{"formula": "Cu₂Sb₂Te₅", "sg": "No. 164", "xc": "PBE+D3(BJ)", "E_form [eV/atom]": -0.02}
{"formula": "Li₂Mg₂NP", "sg": "No. 160", "xc": "PBE+D3(BJ)", "remark": "doubtful: it includes the strain energy of another functional's geometry", "E_form [eV/atom]": -0.66}
{"formula": "CdMnS₂", "sg": "No. 160", "xc": "SevenNet-0 (machine-learned potential)", "remark": "not the ground state", "E_form [eV/atom]": -0.59}
{"formula": "AuAg", "sg": "No. 221", "xc": "LAK", "remark": "doubtful: it includes the strain energy of another functional's geometry", "E_form [eV/atom]": -0.04, "expt.": "Ag0.5Au0.5 (alloy, Fm-3m): formation enthalpy = -0.95 kcal/mol (solid solution)"}
{"formula": "Pb₃TiO₅", "sg": "No. 140", "xc": "PBEsol", "E_form [eV/atom]": -1.73}
{"formula": "AlTaO₄", "sg": "No. 88", "xc": "PBE", "E_form [eV/atom]": -2.84}
{"formula": "Sc₆YN₇", "sg": "No. 166", "xc": "LDA", "E_form [eV/atom]": -2.35}
{"formula": "CuBiTe₂", "sg": "No. 156", "xc": "PBEsol", "E_form [eV/atom]": 0.05, "expt.": "CuBiTe2 (phase not stated): formation enthalpy = -61.3 kJ/mol (298 K, EMF)"}
{"formula": "Ge₂ZnO₃", "sg": "No. 12", "xc": "r2SCAN", "E_form [eV/atom]": -1.25}
{"formula": "Ti₄GeCSn₂", "sg": "No. 6", "xc": "PBEsol", "E_form [eV/atom]": -0.11}
{"formula": "Fe₈Co₇Pt", "sg": "No. 123", "xc": "SevenNet-l3i5 (machine-learned potential)", "E_form [eV/atom]": -0.09}
{"formula": "Hf₃TiN₄", "sg": "No. 221", "xc": "r2SCAN", "E_form [eV/atom]": -1.97}